Computed values

At the HSE06 on r²SCAN geometries level, a Ga atom (bonded to 5 O; 3.71 Å from the defect) at interstitial H (charge -1; as H on metal; nearest metals In at 1.8 Å, In at 1.9 Å, In at 2.9 Å, In at 3.0 Å and Ga at 3.7 Å) in amorphous InGaO_x (In/Ga = 2/1) (remark: such values missed their lab check; a learned potential made the glass; usually not the lowest form at this charge) shows a ⁷¹Ga C_Q of 24.4 MHz.
According to PBEsol (partly with r²SCAN force constants) + T-matrix and Boltzmann transport, Te at a substitutional site in diamond-cubic Ge (charge state +1, 1 unpaired electron, free-carrier scattering neglected, defect concentration 1 × 10²⁰ cm⁻³) (remark: the same calculation in r2SCAN missed its lab check on dopants that give free carriers; leaves out scattering by the defect's spin or reorientation; from a small supercell, whose images affect the defect strongly; the host's gap nearly or wholly closes in this functional) has a mode-averaged phonon scattering rate at 0.5 THz due solely to defect-induced mass disorder of 0.0084 ns⁻¹, a mode-averaged phonon scattering rate at 1 THz due solely to defect-induced mass disorder of 0.18 ns⁻¹, a mode-averaged phonon scattering rate at 1.5 THz due solely to defect-induced mass disorder of 2.6 ns⁻¹, a mode-averaged phonon scattering rate at 2 THz due solely to defect-induced mass disorder of 16 ns⁻¹, a mode-averaged phonon scattering rate at 3 THz due solely to defect-induced mass disorder of 9.3 ns⁻¹ and a mode-averaged phonon scattering rate at 4 THz due solely to defect-induced mass disorder of 4.0 ns⁻¹.
According to r²SCAN, As on N's site next to B on Ga's site in wurtzite GaN (P63mc) (net spin 0 μB at charge +2 and 1 μB at charge +1) (remark: one charge would lose its carrier to a band; such values missed their lab check) has an effective phonon frequency ħΩ for charge state +2 in the +2/+1 configuration coordinate diagram of 27 meV, a structural relaxation energy of the q = +1 state from the atomic positions of the q = +2 state of 1.85 eV, a Huang–Rhys factor for lattice relaxation after the charge-state change +2 → +1, evaluated in charge state +1 of 44, an effective phonon frequency ħΩ for charge state +1 in the +2/+1 configuration coordinate diagram of 40 meV and an emission FWHM at 0 K for electron capture in charge state +2 of 0.50 eV.
According to PBEsol ΔSCF on r²SCAN+rVV10 geometries, an O atom (in C9H21O3Ti; bonded to C and Ti; one of 3 alike) of the adsorbed product of the step O-SiMe3* + Ti(OiPr)4 → O-Ti(OiPr)3* + SiMe3(OiPr) (earlier: SiMe3(NMe2) binds at O-H and loses NMe2 as HNMe2) on α-cristobalite SiO2(101) with 4.9 single silanols per nm² (coverage 0.61 per nm²) (remark: its lab check passed, but had no case like this; the product may have lower forms) has an O 1s binding energy (referenced to the vacuum level of the adsorbate-free surface, calibrated to one measured line) of 537.18 eV and an oxygen 1s core-electron binding energy shift (ΔCEBE) from the same level in the substrate of -0.76 eV.
According to rev-vdW-DF2, Co(CO)$_3$(NO) on Al/Co-terminated CoAl(110) in the presence of preadsorbed hydrogen (4.4 × 10¹⁴ atoms/cm²) (surface cell area 0.91 nm²) has a nearest surface Co distance from adsorbate O of 2.12 angstrom, a longest Co-C bond length in the adsorbate of 2.16 angstrom, a longest C-O bond length in the adsorbate of 1.18 angstrom, a Co–N bond distance in the adsorbate of 1.87 angstrom and a N–O bond distance in the adsorbate of 1.54 angstrom.
At the RPBE on r²SCAN geometries level, Ti diffusing by the vacancy mechanism in AlV$_2$C (#194) (replacing aluminum, with an aluminum-site vacancy as its partner) (remark: not checked against measurements; activation energies built on it missed their lab check) shows an activation energy for migration within the (001) plane of 0.99 eV and an energy of the highest solute–vacancy exchange transition state above the lowest-energy solute–vacancy pair of 0.99 eV.
At the PBEsol on r²SCAN+rVV10 geometries level, a rutile-based superlattice of TiO$_2$ and SiO$_2$ layered parallel to the (101) plane (alternating blocks of 3 and 1 cation layers, unstressed cell, P21/c, crystallographic axes of ideal rutile) (remark: this method missed its lab check) shows a high-frequency dielectric constant along a of 6.28, a high-frequency relative permittivity ε$_∞$ in the b direction of 6.42 and a high-frequency dielectric constant along c of 7.32.
According to PBEsol (partly with r²SCAN force constants) + T-matrix, Br at a substitutional site in diamond cubic Si (#227) (in the q = +1 charge state) (remark: not checked against measurements; rough, as its electronic state depends on the k-points) has a lowest frequency of resonant phonon scattering, identified from phase shifts, sharp or broad of 2.0 THz.
At the rev-vdW-DF2 level, CoF2 adsorbed on Co/Si-terminated CoSi2(110) (remark: some starts fell apart, so it may be short-lived) shows a ΔZPE of adsorption of 0.03 eV, a net Bader charge of the adsorbate of -0.92 e, a ΔWF on adsorption, 1.21 nm² per adsorbate of 0.37 eV and a highest harmonic wavenumber of the adsorbate of 526 cm-1.
At the DD-r²SCAN level, the H–Nb complex (H$_{\mathrm{i}}$–Nb$_{\mathrm{Hf}}$) in monoclinic HfO$_2$ (minimum-energy configuration at every charge state) (remark: not checked against measurements) shows a V$_{rel}$ (q = +1, E$_F$ = VBM) of -1.8 Å3 and a relaxation volume ΔV$_{rel}$ of the +1 charge state, Fermi energy at the conduction band edge of -0.6 Å3.
According to r²SCAN, an O atom (bonded to 4 In; 2.97 Å from the defect) at an O vacancy holding one H (charge -1; as H on metal; the missing O was bonded to 3 In and 1 Zn; nearest metals In at 1.6 Å, In at 2.0 Å, Zn at 2.1 Å, In at 2.7 Å and In at 3.4 Å) in amorphous phase of In-Ga-Zn-O with 5:1:3 cation stoichiometry (remark: not checked against measurements; a learned potential made the glass; it may ionize in a larger cell; metals trap two of the electrons, and in HSE06 such forms are almost never as stable as charge +1; without the cell's charged background, about 0.2 eV higher per unit of positive charge; with the core hole its sign may differ) has an initial-state ΔBE(O 1s) vs. the O mean in the defect-free film of 0.21 eV and an O 1s binding energy shift in the initial-state approximation, relative to the same atom without the defect of 0.08 eV.
According to r²SCAN, an O atom (bonded to 2 Ga and 1 Zn at 1.83 to 1.93 Å) (the higher in coupling of 2 such) in amorphous GaZnO_x (Ga/Zn = 1/2) (quenched structure 3, no defects) (remark: such values missed their lab check; a learned potential made the glass) has a nuclear quadrupole coupling constant C_Q of ¹⁷O of 5.55 MHz and an electric field gradient asymmetry parameter of 0.41.
According to r²SCAN-D4//ωB97X-D3(BJ), the oxidative addition of PH$_3$ to Rh(C$_2$H$_4$)(acac) in the gas phase, giving RhH(C$_2$H$_4$)(acac)(PH$_2$) (acac: acetylacetonate) (remark: the same calculation in ωB97M-V missed its lab check on transition metals' reaction enthalpies; the bond is only partly broken in the product) has a heat of reaction ΔH at 298 K of -147.9 kJ mol⁻¹.
According to rev-vdW-DF2, CH$_3$CH$_2$CH$_2$CH$_2$(ads) on Ni$_2$Al$_3$(10-11) with Al termination (remark: this method missed its lab check) has a formation energy relative to CH$_4$(g) and H$_2$(g) of 1.61 eV.
At the HISS level, a Si vacancy near the SiO$_2$/4H-SiC(1-100) interface (4-fold C-coordinated site in 4H-SiC, 1.9 Å away from interface 1) (remark: one site in one model; the defect moves or rebonds away from this site; its rebonding leaves an atom further out short of a bond; a broken-symmetry spin state; the same calculation in HSE06 missed its lab check) shows a spacing of the (q/q−1) and (q+1/q) charge transition levels, U_eff = ε(q/q−1) − ε(q+1/q), at q = +1 of 0.87 eV and a spacing of the (q/q−1) and (q+1/q) charge transition levels, U_eff = ε(q/q−1) − ε(q+1/q), at q = 0 of 0.41 eV.
At the G0W0@ωB97X-D3(BJ)//ωB97X-D3(BJ) level, gaseous Ni(EtCp)2 (name: bis(ethylcyclopentadienyl)nickel) (remark: not checked against measurements) shows an ionization energy of occupied level 1, counted from the highest, degenerate levels grouped of 6.6 eV, an ionization energy of occupied level 2, counted from the highest, degenerate levels grouped of 8.4 eV, an ionization energy of occupied level 3, counted from the highest, degenerate levels grouped of 8.5 eV, an ionization energy of occupied level 4, counted from the highest, degenerate levels grouped of 8.8 eV, an ionization energy of occupied level 5, counted from the highest, degenerate levels grouped of 8.8 eV and an ionization energy of occupied level 6, counted from the highest, degenerate levels grouped of 9.3 eV.
According to BEEF-vdW on rev-vdW-DF2 geometries, an ordered monolayer of the sulfonic acid C18H38O3S (R-SO3H → RSO3* + ½ H2, R = octadecyl) on bare TiN(100) (3.74 molecules per nm², 1 per cell) (remark: not checked against measurements) has an average reaction energy per adsorbate (uncoated surface and gas as reference, negative = favourable) of -3.06 eV and a work function of the surface without the monolayer of 3.15 eV.
According to HSE06 band edges on the r²SCAN+rVV10 line-up, a P4mm KNbO$_3$(001) ferroelectric capacitor with LaO-terminated LaNiO$_3$(001) top and bottom electrodes in short circuit (17 cation planes thick, ending in NbO2, cubic perovskite LaNiO3 strained to fit the film, started as one domain, polarity named as it started) (remark: this method missed its lab check; the film split into two opposed domains, so its polarization and field are only means; sensitive to the k-mesh; carriers spilled into the film in r2SCAN+rVV10, so barriers and fields reflect a pinned band edge, not the interface; rough, as the potential in the film isn't linear) has an electron SBH at the interface on the tail side of the polarization vector of -0.12 eV, an electron barrier Φ$_e$ at the interface with positive bound polarization charge of -0.14 eV, a hole barrier height for polarization directed away from the interface of 3.01 eV and a hole barrier height for polarization directed toward the interface of 3.03 eV.
According to GGA-PBEsol, Pb on Ga's site in ZnInGaO4 (R3m) (ordered model, charge +1) (remark: its small supercell probably lowers the symmetry) has a smallest eigenvalue of the on-site force-constant matrix of Pb of 23.6 eV/Å², an on-site force constant of Pb along the intermediate principal axis of 23.7 eV/Å² and an on-site force constant of Pb along the stiffest direction of 27.7 eV/Å².
At the LDA level, a symmetric Σ7 (321)[-111] tilt grain boundary in RuAl (CsCl structure) decorated with Co on Al sites (solute coverage of 3.0 nm⁻²) shows a cobalt solute magnetic moment of 1.13 Bohr magnetons.
At the r²SCAN+rVV10//rev-vdW-DF2 level, SiH$_3$Cl* dissociation into SiH$_2$Cl* and H* on the Si-terminated (112) surface of tetragonal MoSi$_2$ with 6.5 preadsorbed Br atoms per nm² (surface cell area 1.24 nm²) (remark: not checked against measurements; the surface itself rearranges; the layer rearranges into a higher form than its reference, and a lower one may exist; the layer has a lower arrangement that the search missed) shows a reaction energy at infinite separation of the adsorbed species of 0.01 eV.
At the HSE06 + one-dimensional multiphonon theory level, interstitial O in β-Ga2O3 (C2/m) (net spin 1 μB at charge -1 and 0 μB at charge -2, in a metastable form at charge -2) (remark: one charge is never the lowest (negative U); other routes probably dominate; depends on where the coupling is taken; such values missed their lab check badly, and real capture can be far faster) shows a direct NMP electron capture cross section, 300 K, charge state -1 of 2.1e-20 cm², a direct NMP electron capture cross section, 150 K, charge state -1 of 2.8e-22 cm², a direct NMP electron capture cross section, 450 K, charge state -1 of 1.3e-19 cm², an electron capture coefficient C$_n$ at room temperature by direct multiphonon capture, initial charge state -1 of 4.7e-13 cm³/s and an E$_σ$ for electron capture near 300 K, initial charge state q = -1 of 0.14 eV.
At the HISS level, an N vacancy near the interface of SiO2 on the polar faces of GaN (3.2 Å into the GaN from interface 2, the N face, (000-1), of GaN against SiO2, at a site bonded to 4 Ga, Fermi level at the VBM of GaN, against N2 molecules) (remark: one site in one model; not converged with the cell's size; not checked against measurements) shows a formation energy of the defect with charge q = +3 of -1.58 eV and a formation energy of the defect with charge q = +2 of -0.30 eV.
At the rev-vdW-DF2 level, the reaction Rh(acac)(CO)2* → Rh(acac)(CO)* + CO* on Rh(211) precovered with 11.2 B per nm² (1.78 nm² cell, acac: acetylacetonate) (remark: this method missed its lab check on clean surfaces' barriers; the surface itself rearranges; it binds differently on the clean surface) shows a TS energy shift, covered minus clean surface, gas-referenced of 0.81 eV.
According to PBE0-D3(BJ)//ωB97X-D3(BJ) (ωB97X-V for some structures), the reactant complex of the gas-phase silylation Ni(acac)2 + SiH2Cl2 → Ni(SiHCl2)(acac) + Hacac (triplet; Hacac: acetylacetone (enol), acac: acetylacetonate) (remark: not checked against measurements; a ground state's spin is unsure) has a H − H(separated reactants) at 298 K of -31.0 kJ mol⁻¹.
According to HSE06, Bi on Al's site in Al4Sb3As (P-43m) (an ordered alloy) has a lowest stable charge state of 0.00 e.
According to r²SCAN, an O atom (bonded to 2 In and 2 Zn; 3.36 Å from the defect) at an O vacancy (charge +2; the missing O was bonded to 3 In and 1 Zn; nearest metals In at 2.2 Å, Zn at 2.4 Å, In at 2.4 Å, In at 2.5 Å and Zn at 2.8 Å) in amorphous In-Ga-Zn oxide (In:Ga:Zn = 2:1:3) (remark: not checked against measurements; a learned potential made the glass; without the cell's charged background, about 0.2 eV higher per unit of positive charge; with the core hole its sign may differ) has an initial-state ΔBE(O 1s) vs. the O mean in the defect-free film of 0.38 eV and an O 1s binding energy shift in the initial-state approximation, relative to the same atom without the defect of 0.09 eV.
At the transition-state theory with Eckart tunneling on ωB97M-V//ωB97X-D3(BJ) level, the gas-phase ligand exchange Rh(hfac)(CO)2 + Zn(C2H5)2 → Rh(C2H5)(CO)2 + Zn(C2H5)(hfac) (hfac: hexafluoroacetylacetonate) (remark: not checked against measurements) shows a log10 of the bimolecular rate constant in cm³/(molecule·s) at 100 °C (high-pressure limit) of -18.5, a log10 of the bimolecular rate constant in cm³/(molecule·s) at 200 °C (high-pressure limit) of -18.1, a log10 of the bimolecular rate constant in cm³/(molecule·s) at 300 °C (high-pressure limit) of -17.7 and a log10 of the bimolecular rate constant in cm³/(molecule·s) at 400 °C (high-pressure limit) of -17.5.
At the r²SCAN+rVV10 level, a Ga dangling bond (backed by three As) near the interface of Al2O3 on In0.5Ga0.5As(110) (1.2 Å into the In0.5Ga0.5As from interface 1, the upper (110) face of In0.5Ga0.5As against Al2O3, total charge 0, reaction: Ga-H + H′2 → Ga-H′ + HH′) (remark: one path at one site in one model; not checked against measurements) shows a barrier for the forward reaction of 0.72 eV, a backward barrier of 1.20 eV and a reaction energy of -0.48 eV.
According to LAK on r²SCAN geometries, an O atom (bonded to 1 In and 2 Ga; 2.74 Å from the defect) at an O vacancy holding two H (charge 0; as two H on metals; the missing O was bonded to 1 In, 1 Ga and 1 Zn; nearest metals Ga at 1.8 Å, Zn at 1.9 Å, In at 2.2 Å, Ga at 3.2 Å and Ga at 3.5 Å) in amorphous phase of In-Ga-Zn-O with 3:2:1 cation stoichiometry (remark: such values missed their lab check; a learned potential made the glass) has a nuclear quadrupole coupling constant C_Q of ¹⁷O of 4.88 MHz.
According to r²SCAN, an In atom (bonded to 6 O at 2.13 to 2.35 Å) in amorphous phase of In-Ga-Zn-O with 4:1:1 cation stoichiometry (quenched structure 7, no defects) (remark: such values missed their lab check, which had only other elements; a learned potential made the glass) has a QCC C_Q for In-115 of -123 MHz and an electric field gradient asymmetry parameter of 0.56.
According to LDA + Kubo-Greenwood on PBEsol geometries, randomly placed Mo atoms on Sc sites in Al3Sc (Pm-3m) (12.0 per 100 lattice sites, or 48% of the Sc sites, atoms at rest, averaged over directions) has a residual resistivity ρ$_0$ of 113 μΩ-cm and a specific residual resistivity of the defects ρ$_0$/c of 9.4 μΩ cm per % of sites.